V3Pd2 in #139 was studied in BLYP, where its mean density of states in a window of roughly ±0.4 eV centred on E_F equals 0.915 states/eV per atom.

Within PBEsol, TiRhAl2 in P-6m2 is found to have a mean atomic volume of 15.0 Å^3/atom.

Within optB86b-vdW, K2Cd2SSe2 in #12 (remark: doubtful) is found to have a m_h* (harmonic average over directions) of 0.626 m₀.

Within HSE06+D3(BJ), Al2Ga2TeSe2S in #6 is found to have a mean atomic volume of 24.5 Å^3/atom.

Hf2GaSi3 in #166 (lattice parameters set to Hf2GaAl3 values) was studied in HSE06, where its mean density of states in a window of roughly ±0.2 eV centred on E_F equals 0.511 states/eV per atom.

Within PBEsol+D3, MgZn2O3 in Immm (remark: doubtful: it relaxed to a cell whose proportions differ from the given one's by over 8%) is found to have a formation energy from the elements of -1.73 eV atom⁻¹.

LaInSe2 in #160 (lattice parameters set to YInSe2 values) was studied in PET-OMat-S (machine-learned potential) (remark: without LO-TO splitting), where its top zone-centre optical mode equals 164 cm^-1.

Within r2SCAN, CaCuTeF in #129 is found to have a formation energy from the elements of -2.05 eV atom⁻¹.

Cd2Pb2SeS3 in #5 was studied in HSE06, where its min. optical phonon freq. at Γ (imag. as negative) equals -52.93 cm^-1.

Within r2SCAN, YGaAl2N4 in #25 is found to have a static dielectric constant of 10.5.

Ga4AlAs3Sb2 in #160 (+1.2% biaxial strain parallel to (10-10)) was studied in HISS, where its mean atomic volume equals 25.2 Å^3/atom.

Al7As2Sb5 in #160 was studied in LDA, where its m_h* (harmonic average over directions) equals 0.184 m₀.

Within PBEsol, CaLaSe2 in #166 is found to have a formation energy from the elements of -2.00 eV atom⁻¹.

Sc4Ti4SiGe3 in #107 was studied in PBEsol, where its mean atomic volume equals 17.9 Å^3/atom.

Cd2CuInS4 in #121 (lattice parameters set to Mg2CuInS4 values) was studied in HSE06, where its computed band gap equals 1.62 eV.

xenotime-type ScAsO4 was studied in HSE06, where its mean atomic volume equals 11.6 Å^3/atom.